Within r2SCAN + SOC, holes in CuAlTe2 (I-42d) is found to have a S (900 K, doping 1e+18 cm⁻³) of 642 μV/K, a S (900 K, doping 1e+19 cm⁻³) of 445 μV/K, a S (900 K, doping 1e+20 cm⁻³) of 257 μV/K and a S (900 K, doping 1e+21 cm⁻³) of 115 μV/K.
Within HSE06 + SOC, electrons in calcium disulfate (P-1, no. 2) is found to have a S (900 K, doping 1e+18 cm⁻³) of -578 μV/K, a S (900 K, doping 1e+19 cm⁻³) of -381 μV/K, a S (900 K, doping 1e+20 cm⁻³) of -193 μV/K and a S (900 K, doping 1e+21 cm⁻³) of -47 μV/K.
Electrons in LuBiO3 (Pnma, no. 62) was studied in HSE06 + SOC, where its S (900 K, doping 1e+18 cm⁻³) equals -767 μV/K, its S (900 K, doping 1e+19 cm⁻³) equals -569 μV/K, its S (900 K, doping 1e+20 cm⁻³) equals -371 μV/K and its S (900 K, doping 1e+21 cm⁻³) equals -177 μV/K.
Electrons in K4CaU3O12 (Im-3m, no. 229) was studied in r2SCAN + SOC (remark: The undoped crystal's own electrons and holes change the coefficient by 10 μV/K or more up to 10¹⁸ per cm³ at 900 K, and the second set's often at heavier doping and lower temperature too. Those values hang on the gap, and on giving electrons and holes the same relaxation time. r2SCAN usually makes a gap too narrow; The electrons are so heavy that they may hop rather than move in bands, which the calculation assumes), where its S (900 K, doping 1e+18 cm⁻³) equals -883 μV/K, its S (900 K, doping 1e+19 cm⁻³) equals -700 μV/K, its S (900 K, doping 1e+20 cm⁻³) equals -502 μV/K and its S (900 K, doping 1e+21 cm⁻³) equals -306 μV/K.
Holes in Na2Zn2O3 (P2_1/c, no. 14) was studied in r2SCAN + SOC, where its S (900 K, doping 1e+18 cm⁻³) equals 735 μV/K, its S (900 K, doping 1e+19 cm⁻³) equals 538 μV/K, its S (900 K, doping 1e+20 cm⁻³) equals 344 μV/K and its S (900 K, doping 1e+21 cm⁻³) equals 172 μV/K.
Within r2SCAN + SOC, holes in AgScP2Se6 (P-31c) is found to have a S (900 K, doping 1e+18 cm⁻³) of 797 μV/K, a S (900 K, doping 1e+19 cm⁻³) of 600 μV/K, a S (900 K, doping 1e+20 cm⁻³) of 402 μV/K and a S (900 K, doping 1e+21 cm⁻³) of 207 μV/K.
Within r2SCAN + SOC, holes in KCu2NbS4 (Ama2) is found to have a S (900 K, doping 1e+18 cm⁻³) of 775 μV/K, a S (900 K, doping 1e+19 cm⁻³) of 576 μV/K, a S (900 K, doping 1e+20 cm⁻³) of 378 μV/K and a S (900 K, doping 1e+21 cm⁻³) of 183 μV/K.
Electrons in Ge3AsP2 (C2/m, no. 12) was studied in r2SCAN + SOC (remark: The undoped crystal's own electrons and holes change the coefficient by 10 μV/K or more up to 10¹⁹ per cm³ at 900 K, and the second set's often at heavier doping and lower temperature too. Those values hang on the gap, and on giving electrons and holes the same relaxation time. r2SCAN usually makes a gap too narrow. HSE06 gives these bands a gap of 1.07 eV), where its S (900 K, doping 1e+18 cm⁻³) equals -268 μV/K, its S (900 K, doping 1e+19 cm⁻³) equals -494 μV/K, its S (900 K, doping 1e+20 cm⁻³) equals -320 μV/K and its S (900 K, doping 1e+21 cm⁻³) equals -153 μV/K.
Within HSE06 + SOC, holes in GaSbS3 (Pnma, no. 62) is found to have a S (900 K, doping 1e+18 cm⁻³) of 772 μV/K, a S (900 K, doping 1e+19 cm⁻³) of 574 μV/K, a S (900 K, doping 1e+20 cm⁻³) of 376 μV/K and a S (900 K, doping 1e+21 cm⁻³) of 178 μV/K.
Holes in orthorhombic samarium trifluoride was studied in r2SCAN + SOC (remark: The holes are so heavy that they may hop rather than move in bands, which the calculation assumes), where its S (900 K, doping 1e+18 cm⁻³) equals 932 μV/K, its S (900 K, doping 1e+19 cm⁻³) equals 734 μV/K, its S (900 K, doping 1e+20 cm⁻³) equals 536 μV/K and its S (900 K, doping 1e+21 cm⁻³) equals 338 μV/K.
Electrons in K2Se3 (Cmc21) was studied in r2SCAN + SOC (remark: The undoped crystal's own electrons and holes change the coefficient by 10 μV/K or more up to 10¹⁸ per cm³ at 900 K, and the second set's often at heavier doping and lower temperature too. Those values hang on the gap, and on giving electrons and holes the same relaxation time. r2SCAN usually makes a gap too narrow. HSE06 gives these bands a gap of 1.49 eV), where its S (900 K, doping 1e+18 cm⁻³) equals -520 μV/K, its S (900 K, doping 1e+19 cm⁻³) equals -425 μV/K, its S (900 K, doping 1e+20 cm⁻³) equals -233 μV/K and its S (900 K, doping 1e+21 cm⁻³) equals -63 μV/K.
Holes in disilver sulfate (I-42m, no. 121) was studied in r2SCAN + SOC, where its S (900 K, doping 1e+18 cm⁻³) equals 662 μV/K, its S (900 K, doping 1e+19 cm⁻³) equals 466 μV/K, its S (900 K, doping 1e+20 cm⁻³) equals 272 μV/K and its S (900 K, doping 1e+21 cm⁻³) equals 110 μV/K.
Holes in strontium molybdate(VI) (Cmcm, no. 63) was studied in HSE06 + SOC, where its S (900 K, doping 1e+18 cm⁻³) equals 863 μV/K, its S (900 K, doping 1e+19 cm⁻³) equals 665 μV/K, its S (900 K, doping 1e+20 cm⁻³) equals 467 μV/K and its S (900 K, doping 1e+21 cm⁻³) equals 272 μV/K.
Within HSE06 + SOC, holes in ScNiP (Pnma, no. 62) is found to have a S (900 K, doping 1e+18 cm⁻³) of -20 μV/K, a S (900 K, doping 1e+19 cm⁻³) of -16 μV/K, a S (900 K, doping 1e+20 cm⁻³) of 20 μV/K and a S (900 K, doping 1e+21 cm⁻³) of 59 μV/K.
Electrons in BN (F-43m) was studied in r2SCAN + SOC, where its S (900 K, doping 1e+18 cm⁻³) equals -619 μV/K, its S (900 K, doping 1e+19 cm⁻³) equals -422 μV/K, its S (900 K, doping 1e+20 cm⁻³) equals -229 μV/K and its S (900 K, doping 1e+21 cm⁻³) equals -78 μV/K.
Within HSE06 + SOC, electrons in pyrochlore Bi2Sn2O7 (Fd-3m) is found to have a S (900 K, doping 1e+18 cm⁻³) of -609 μV/K, a S (900 K, doping 1e+19 cm⁻³) of -414 μV/K, a S (900 K, doping 1e+20 cm⁻³) of -237 μV/K and a S (900 K, doping 1e+21 cm⁻³) of -134 μV/K.
Within HSE06 + SOC, holes in aluminium orthovanadate (Cmcm, no. 63) is found to have a S (900 K, doping 1e+18 cm⁻³) of 756 μV/K, a S (900 K, doping 1e+19 cm⁻³) of 558 μV/K, a S (900 K, doping 1e+20 cm⁻³) of 362 μV/K and a S (900 K, doping 1e+21 cm⁻³) of 180 μV/K.
Within r2SCAN + SOC, electrons in YIrGe2 (Immm, no. 71) (remark: The undoped crystal's own electrons and holes change the coefficient by 10 μV/K or more up to 10²⁰ per cm³ at 300 K, up to 10²¹ at 600 K and up to 10²¹ at 900 K, and the second set's often at heavier doping and lower temperature too. Those values hang on the overlap, and on giving electrons and holes the same relaxation time. HSE06 gives these bands no gap) is found to have a S (900 K, doping 1e+18 cm⁻³) of -11 μV/K, a S (900 K, doping 1e+19 cm⁻³) of -11 μV/K, a S (900 K, doping 1e+20 cm⁻³) of -11 μV/K and a S (900 K, doping 1e+21 cm⁻³) of -10 μV/K.
Within r2SCAN + SOC, holes in Ba3Nb2O2(PO4)4 (P-1, no. 2) is found to have a S (900 K, doping 1e+18 cm⁻³) of 755 μV/K, a S (900 K, doping 1e+19 cm⁻³) of 556 μV/K, a S (900 K, doping 1e+20 cm⁻³) of 358 μV/K and a S (900 K, doping 1e+21 cm⁻³) of 163 μV/K.
Within HSE06 + SOC, holes in SrSc2O4 (Cmcm) is found to have a S (900 K, doping 1e+18 cm⁻³) of 852 μV/K, a S (900 K, doping 1e+19 cm⁻³) of 654 μV/K, a S (900 K, doping 1e+20 cm⁻³) of 456 μV/K and a S (900 K, doping 1e+21 cm⁻³) of 259 μV/K.
Within r2SCAN + SOC, electrons in divanadium pentoxide (C2/m, no. 12) is found to have a S (900 K, doping 1e+18 cm⁻³) of -779 μV/K, a S (900 K, doping 1e+19 cm⁻³) of -581 μV/K, a S (900 K, doping 1e+20 cm⁻³) of -383 μV/K and a S (900 K, doping 1e+21 cm⁻³) of -188 μV/K.
Electrons in Sr2Ta2O7 (Fd-3m) was studied in HSE06 + SOC, where its S (900 K, doping 1e+18 cm⁻³) equals -728 μV/K, its S (900 K, doping 1e+19 cm⁻³) equals -530 μV/K, its S (900 K, doping 1e+20 cm⁻³) equals -334 μV/K and its S (900 K, doping 1e+21 cm⁻³) equals -153 μV/K.
Holes in K2(OH)Br (P21/m) was studied in r2SCAN + SOC (remark: The holes are so heavy that they may hop rather than move in bands, which the calculation assumes), where its S (900 K, doping 1e+18 cm⁻³) equals 889 μV/K, its S (900 K, doping 1e+19 cm⁻³) equals 691 μV/K, its S (900 K, doping 1e+20 cm⁻³) equals 493 μV/K and its S (900 K, doping 1e+21 cm⁻³) equals 294 μV/K.
Holes in YMgGa (P-62m, no. 189) was studied in r2SCAN + SOC (remark: The undoped crystal's own electrons and holes change the coefficient by 10 μV/K or more up to 10²⁰ per cm³ at 300 K, up to 10²¹ at 600 K and up to 10²¹ at 900 K, and the second set's often at heavier doping and lower temperature too. Those values, of which some even have their sign reversed, hang on the overlap, and on giving electrons and holes the same relaxation time. r2SCAN can close a real gap. HSE06 gives these bands no gap), where its S (900 K, doping 1e+18 cm⁻³) equals -29 μV/K, its S (900 K, doping 1e+19 cm⁻³) equals -29 μV/K, its S (900 K, doping 1e+20 cm⁻³) equals -22 μV/K and its S (900 K, doping 1e+21 cm⁻³) equals 48 μV/K.